First-principles data

Crystal & System & Theory & Remark & C_Q (e²qQ/h) of ⁶⁷Zn [MHz] & Electric field gradient asymmetry parameter \\
\hline
low-density a-InGaZnO4 (ρ = 4.75 g/cm³) & Zn atom (bonded to 4 O; 3.92 Å from the defect) at interstitial H (charge +1; as a hydroxyl; nearest metals Ga at 2.4 Å, In at 2.7 Å, Zn at 2.9 Å, In at 2.9 Å and Zn at 3.2 Å) & r2SCAN meta-GGA & such values missed their lab check; a learned potential made the glass & 42.7 & 0.39 \\